DFT results

Calculations on P trapped at a vacancy of Ni in NiSi (space group Pnma) (P next to 5 Ni and 3 Si, one Si atom moved from its own site to a site of Ni) with RPBE on rescaled r2SCAN geometries (remark: not checked against measurements) yield an E<sub>b</sub> of interstitial P to the vacancy (no ZPE, E<sub>b</sub> > 0 for attraction) of 1.74 eV and a vacancy trap binding energy for the phosphorus interstitial (attraction positive, r2SCAN ZPVE included) of 1.75 eV.
Calculations on one P atom captured by the Ru monovacancy in AlRu (space group Pm-3m) (7 Ru and 4 Al around P, with one Al hop giving V_Al + Al_Ru) with RPBE on rescaled r2SCAN geometries (remark: not checked against measurements) yield an E<sub>b</sub> of interstitial P to the vacancy (no ZPE, E<sub>b</sub> > 0 for attraction) of 4.31 eV and a vacancy trap binding energy for the phosphorus interstitial (attraction positive, r2SCAN ZPVE included) of 4.35 eV.
Calculations on one P atom captured by the Ir monovacancy in AlIr (space group Pm-3m) (P coordinated by 8 Al and 6 Ir) with RPBE on rescaled r2SCAN geometries (remark: not checked against measurements; the real crystal is probably full of vacancies, unlike this ideal one; the small cell strains the interstitial, raising its energy) yield an E<sub>b</sub> of interstitial P to the vacancy (no ZPE, E<sub>b</sub> > 0 for attraction) of 3.48 eV and a vacancy trap binding energy for the phosphorus interstitial (attraction positive, r2SCAN ZPVE included) of 3.52 eV.
With RPBE on rescaled r2SCAN geometries, we obtain for P bound to a monovacancy in W (space group Im-3m) (P at a site neighboring 14 W) (remark: not checked against measurements) an E<sub>b</sub> of interstitial P to the vacancy (no ZPE, E<sub>b</sub> > 0 for attraction) of 7.35 eV and a vacancy trap binding energy for the phosphorus interstitial (attraction positive, r2SCAN ZPVE included) of 7.42 eV.
With r2SCAN, we obtain for one P atom captured by the Ti monovacancy in Si<sub>2</sub>Ti (space group Fddd) (P surrounded by 7 Si and 4 Ti, one Si atom transferred from the Si to the Ti sublattice) (remark: not checked against measurements; a lower, broken-up form of the interstitial isn't counted) an E<sub>b</sub> of interstitial P to the vacancy (no ZPE, E<sub>b</sub> > 0 for attraction) of 2.12 eV and a ZPE-corrected binding energy of interstitial phosphorus to the vacancy (positive for attraction) of 2.13 eV.